{"compound": "cubic PdCu₃(111) covered by orthorhombic TiGe₂(010)", "method": "r²SCAN+rVV10", "separation work [J/m^2]": 2.85, "shortest film–substrate distance [angstrom]": 2.32, "contact potential difference V_CPD [eV]": -0.285}
{"compound": "vertical MgI₂/ZrNI heterostructure of monolayers", "method": "r²SCAN+rVV10 with HSE06 band edges", "conduction band discontinuity ΔEc (positive if higher in MgI₂) [eV]": 1.70}
{"compound": "monoclinic Bi₂Se₃O₁₀(100)/cubic GeTe(111) heterointerface", "method": "r²SCAN+rVV10 with HSE06 band edges", "valence band discontinuity ΔEv (positive if higher in Bi₂Se₃O₁₀) [eV]": -4.34, "conduction band discontinuity ΔEc (positive if higher in Bi₂Se₃O₁₀) [eV]": 0.0699}
{"compound": "InₓGa₁₋ₓAs (x = 0.625)/GaAs₁₋ₓSbₓ (x = 0.625) heterojunction, pseudomorphic on InP(110)", "method": "HSE06 + SOC", "conduction band discontinuity ΔEc (positive if higher in GaAs₀.₃₇₅Sb₀.₆₂₅) [eV]": 0.568, "valence band discontinuity ΔEv (positive if higher in In₀.₆₂₅Ga₀.₃₇₅As) [eV]": -0.476, "calculated band gap Eg of In₀.₆₂₅Ga₀.₃₇₅As [eV]": 0.553, "calculated band gap Eg of GaAs₀.₃₇₅Sb₀.₆₂₅ [eV]": 0.645}
{"compound": "trigonal Li₂CeP₂(0001)/rhombohedral Bi₂Te₂Se(0001) heterointerface", "method": "r²SCAN+rVV10 with HSE06 band edges", "valence band discontinuity ΔEv (positive if higher in Li₂CeP₂) [eV]": 0.383, "conduction band discontinuity ΔEc (positive if higher in Li₂CeP₂) [eV]": 1.52}
{"compound": "SnGe", "space_group": "F-43m", "method": "r2SCAN meta-GGA", "K0 [GPa]": 54}
{"compound": "P63mc AlN(10-10) on Fm-3m SrS(100)", "method": "r²SCAN+rVV10", "separation work [J/m^2]": 0.817, "shortest film–substrate distance [angstrom]": 2.43, "interface dipole potential step ΔV [eV]": 1.23}
{"compound": "tetragonal ZnGa₂Te₄(100)/cubic AlAs(110) heterointerface", "method": "r²SCAN+rVV10 with HSE06 band edges", "valence band discontinuity ΔEv (positive if higher in ZnGa₂Te₄) [eV]": 0.397, "conduction band discontinuity ΔEc (positive if higher in ZnGa₂Te₄) [eV]": -0.0438}